Calculated properties

Task: estimate the r²SCAN result for monoclinic Al3Ag2Y2 (#12).
Answer: DOS near E_F (about ±0.2 eV) 0.428 states/eV per atom

Task: estimate the r²SCAN result for rhombohedral Sc4Sr2BaO9 (#166).
Answer: V/N 14.1 A^3/atom

Task: estimate the PET-MAD-S 1.6 (machine-learned potential) result for tetragonal PdPt5Ta4 (#123).
Answer: modulus of rigidity (Hill average) 99.18 GPa, E_Hill 258.7 GPa, elastic constant C11 381.3 GPa, elastic constant C12 105.9 GPa, elastic constant C13 161.6 GPa and elastic constant C33 365.4 GPa

Q: What does r²SCAN give for tetragonal Ga6Ni2Co3Rh (#139) (-1.5% isotropic strain within the (110) plane)?
A: The (110) out-of-plane strain is 2.093 %.

Q: What does r²SCAN+rVV10 give for rhombohedral Be3CdSe2Te2 (#160)?
A: The average electron effective mass is 0.21 mₑ.

Task: estimate the r²SCAN+D3(BJ) result for hexagonal WSSe (#187) (+1% isotropic strain within the (0001) plane).
Answer: V/N 19.5 A^3/atom

Q: What does HSE06+D3 give for Kr (Fm-3m)?
A: The ρ is 2.537 g cm⁻³, the average nearest-neighbor distance is 4.265 Å, the length of lattice vector a is 6.031 Å and the minimum distance from Kr to any other atom is 4.265 Å.
As measured, it has a = 5.68 Å (fcc, 82 K). As measured, Kr (solid, Fm-3m) has a density of 3.09 g/cm³ (solid, cryogenic).

Task: estimate the HSE result for cubic CrRbCs2F6 (#225).
Answer: length of lattice vector a 9.248 Å, ρ 4.345 g cm⁻³ and average nearest-neighbor distance 2.272 Å

Q: What does GGA-PBEsol give for CeRu2CP (Cmcm) (+2.25% biaxial strain in the (001) plane, other dimensions held)?
A: The DOS near E_F (about ±0.2 eV) is 1.330 states/eV per atom, the elastic strain energy is 20.86 meV/atom and the direction-averaged in-plane stress σ_ip (positive for tension) is 9.788 GPa.

Task: estimate the r²SCAN result for orthorhombic AlCsTe2 (#71).
Answer: average electron effective mass 0.51 mₑ

Q: What does r²SCAN give for hexagonal SnAuSc (#189)?
A: The DOS near E_F (about ±0.2 eV) is 0.414 states/eV per atom.

Q: What does optB88-vdW give for triclinic C12H12N2Te2 (#2) (-1.5% axial strain in the [001] direction)?
A: The calculated direct band gap is 1.313 eV.

Q: What does rev-vdW-DF2 give for alpha-N (Pa-3) (at 1 GPa) (remark: doubtful: the pseudopotential, basis or grid may have caused an error)?
A: The hole effective mass m_h* harmonically averaged over directions is 6.787 mₑ.

Task: estimate the HSE result for Ba6Ni5O15 (R32) (at 6 GPa).
Answer: magnetic moment per atom 0.08 μ_B/atom

Task: estimate the GGA-PBEsol result for orthorhombic Pd2Co5W (#69).
Answer: DOS near E_F (about ±0.2 eV) 1.256 states/eV per atom, spin polarization ratio near the Fermi energy -50.57 % and max. atomic spin moment m_s 1.312 Bohr magnetons

Task: estimate the GGA-PBEsol result for TiV2Ga3 (Cmmm).
Answer: enthalpy of formation -0.34 eV/atom